DFT results

Fe6Co5Ni [Pmmm] | DFT-PBE | E_form: -0.04 eV per atom
LaLuO₃ [P3m1] | AM05 | E_form: -3.44 eV per atom
Na₂ReMoO₆ [R3̄] | rSCAN (remark: doubtful: it includes the strain energy of another functional's geometry) | E_form: -2.04 eV per atom
Y2HfSiO7 [Cm] | DFT-PBE | E_form: -3.38 eV per atom
TaWMo₂Se₈ [P6̄m2] | PBE+D3(BJ) | E_form: -0.67 eV per atom
ordered In₀.₅Ga₀.₅O [P4mm] | PBE+D3(BJ) | E_form: -1.04 eV per atom
MgSiAs₂ [P3m1] | DFT-r2SCAN | E_form: -0.24 eV per atom
Sc₃RuC₄ [Immm] | DFT (LDA) | E_form: -0.60 eV per atom
IrTe₂ [P3̄m1] | MACE-MPA-0 (machine-learned potential) (remark: doubtful: it includes the strain energy of another functional's geometry) | E_form: -0.27 eV per atom
W₂Mo₂Se₅Te₃ [P3m1] | rev-vdW-DF2 | E_form: -0.42 eV per atom
Pt₃Cd₃ZnSn [Pmm2] | PET-OMat-S (machine-learned potential) | E_form: -0.17 eV per atom
CoAuSi2As2 [R3m] | DFT-PBE (remark: doubtful: it includes the strain energy of another functional's geometry) | E_form: 0.13 eV per atom